With r2SCAN+rVV10, we obtain for the 121Sb Mössbauer spectrum of AlSb2Sr6 in P-62m an isomer shift against InSb (Sb) of 1.28 mm/s, a quadrupole coupling (Sb) of -2.23 mm/s, a field gradient Vzz (Sb) of 5.08 ×10²¹ V/m² and a field gradient's asymmetry (Sb) of 0.00.

With r²SCAN, we obtain for Nd3EuO4Cl4 in Pmm2 a site moments without the 4f moments of Nd (Eu) of 5.98 μB.

With r²SCAN, we obtain for AlNi2Sc2 in Immm a reflectance (450 nm) of 49 %, a reflectance (550 nm) of 47 %, a reflectance (633 nm) of 51 % and a reflectance (650 nm) of 52 %.

With r2SCAN+U shifted to the HSE06 gap, we obtain for ClFeLiO4W in P21/m a refractive index at long wavelengths of 1.88, an electronic permittivity of 3.54, a refractive index at 589 nm of 1.93, a birefringence at long wavelengths of 0.042, a birefringence at 589 nm of 0.051 and a Abbe number of 27.